Formula & Symmetry & System & Functional & Remark & Result \\
\hline
Ga$_2$S$_3$(010) slab & No. 36 & - & r2SCAN & - & surface energy 0.3 J/m2 \\
Sr$_3$Te$_2$Br$_2$ & No. 166 & strontium-site rubidium ($\mathrm{Rb_{Sr}}$) & the study of a defect (r2SCAN+rVV10, along one configuration coordinate) & - & room-temperature width of the acceptor's emission band 0.38 eV; defect's Huang-Rhys factor 27.2 \\
Zn$_7$B$_{36}$N$_{36}$(001) slab & No. 8 & - & r2SCAN & - & surface energy 0.1 J/m2 \\
Pt2SbTe3 & P-1 & - & r2SCAN & - & shear modulus 30 GPa; Young's modulus 74 GPa \\
Ni$_2$Pt$_6$Si$_8$H & No. 1 & non-spin-polarized & r2SCAN & - & volume 14 Å³/atom \\
AgFe$_2$SnSe$_6$ & No. 2 & - & PBEsol & - & bulk modulus 97 GPa \\
Ni$_5$PtZn$_2$ & No. 139 & - & r2SCAN & - & net magnetic moment 0.4 μB/atom \\
TlBi$_{15}$O$_8$F$_{32}$(11$\bar{1}$) slab & No. 1 & - & r2SCAN+rVV10 & - & surface energy 0.5 J/m2 \\
Ag$_3$Nb$_4$O$_{12}$ & No. 2 & - & r2SCAN & - & density 5.89 g/cm³; energy above competing phases 37 meV/atom; cohesive energy 5.75 eV/atom \\
Mn2Al3 & P4132 & - & r2SCAN & - & elongation of the equilibrium shape 1; flatness of the equilibrium shape 1; mean surface energy of the equilibrium shape 1.51 J/m²; formation energy of a 5 nm particle -0.039 eV per atom; sphericity of the equilibrium shape 0.98 \\
RbLi₂Bi₂SbTe₃Se₃ & #8 & - & r2SCAN+rVV10 & - & density 5.50 g/cm³; energy above competing phases 51 meV/atom; cohesive energy 2.98 eV/atom \\
SrCaBe(SO4)F4 & I-4m2 & - & HSE06 & - & theoretical band gap 8.3 eV \\
Tb$_6$Pt$_4$Sn$_3$ & No. 140 & - & r2SCAN & - & volume 24 Å³/atom \\
MgH$_2$ & No. 164 & - & r2SCAN+rVV10 & - & theoretical band gap 4.5 eV \\
GeOs$_4$Te$_7$ & No. 146 & - & r2SCAN & - & density 10.94 g/cm³; energy above competing phases 148 meV/atom; cohesive energy 4.34 eV/atom; states at Fermi level 0.61 per eV per atom \\
Hg2CuTi-type Mn$_2$NiAl(331) slab & - & - & r2SCAN & - & surface energy 1.9 J/m2 \\
TlAgO$_2$(01$\bar{1}$2) slab & No. 166 & - & r2SCAN & - & surface energy 0.5 J/m2 \\
Ba8ScHf3Ta4O24 & P3m1 & neutral O vacancy & r2SCAN & - & change of the net moment by a vacancy -2 μB \\
NaPtGa$_2$(010) slab & No. 63 & - & r2SCAN+rVV10 & - & surface energy 0.6 J/m2 \\
LiCdZnTe$_3$(01$\bar{1}$3) slab & No. 164 & - & r2SCAN+rVV10 & perhaps lowered by a distortion & surface energy 0.2 J/m2 \\
ZnSb2O4 & P42/mbc & - & r2SCAN & - & net magnetic moment 0.0 μB/atom \\
Mn6Fe16Ge7 & Fm-3m & - & r2SCAN & - & shear modulus 50 GPa; Young's modulus 132 GPa \\
CsBa2LaPt2Zn2C12 & P-3m1 & - & r2SCAN & - & net magnetic moment 0.0 μB/atom \\
Be$_2$Sn$_3$Se$_3$S$_3$Cl$_4$ & No. 2 & non-spin-polarized & r2SCAN & - & volume 30 Å³/atom \\